- tetragonal AlZn2Pd5 [I4/mmm, #139]: r2SCAN ΔEf -0.62 eV/atom
- trigonal Bi2UO6 [P-3m1, #164]: r²SCAN+D4 (remark: doubtful: it includes the strain energy of another functional's geometry) ΔEf -2.21 eV/atom
- monoclinic Hf6B3N2 [C2/m, #12]: MS-B86bl (remark: doubtful: it includes the strain energy of another functional's geometry) ΔEf -0.94 eV/atom
- monoclinic Sb3AsS6 [P2_1/m, #11]: SevenNet-l3i5+D3(BJ) (machine-learned potential) ΔEf -0.30 eV/atom
- tetragonal ZrMg [P4/nmm, #129]: vdW-DF3-opt1 (remark: doubtful: it includes the strain energy of another functional's geometry) ΔEf -0.02 eV/atom
- YSc3In4N8 [R3m]: vdW-DF-cx (remark: doubtful: it includes the strain energy of another functional's geometry) ΔEf -1.19 eV/atom
- orthorhombic Mo2BaF8 [Immm, #71]: PBEsol (remark: not the ground state) ΔEf -2.59 eV/atom
- tetragonal Au8Ir [I4/mmm, #139]: PBEsol ΔEf 0.15 eV/atom